Simulation summary

In experiments on HfO2 (phase not stated), the band gap is 5.8 eV (approximate value). Calculations on tetragonal HfO2 with AM05 yield a calculated VBM–CBM gap of 4.59 eV. With PET-OMat-S (machine-learned potential), we obtain for IrNiSi4 (R-3m) a C44 of 37.32 GPa, a Poisson's ratio (Voigt–Reuss–Hill average) of 0.401, a polycrystalline longitudinal sound velocity of 5.394 km/s, a speed of sound (shear waves, polycrystal) of 2.189 km/s and an elastic Debye temperature θD of 302.5 K. Experiment gives unstrained TiO2 (rutile, P42/mnm) a smallest direct gap of 3.2 eV. Calculations on the titanium oxide TiO2 (P42/mnm) (with the lattice vectors of SnO2) with PW91 yield a calculated lowest direct bandgap of 1.552 eV. With optB88-vdW, we obtain for AlB7N8 (P-6m2) (at 6 GPa) an orientationally averaged effective hole mass (harmonic average) of 1.374 m_e.